| formula | symmetry | theory | ΔH_mix relative to AlRe3 (Fm-3m) and AlV3 (Fm-3m) [meV atom⁻¹] | Poisson's ratio (Voigt–Reuss–Hill average) |
|---|---|---|---|---|
| AlV2Re | Fm-3m | PET-OMAD-S (machine-learned potential) | -136.9 | 0.393 |